compound	symmetry	theory	remark	energy of mixing from PbO2 and SnO2 in the Pnma structure [meV/atom]
Sn3PbO8	#6	LDA	doubtful: it includes the strain energy of another functional's geometry	10.77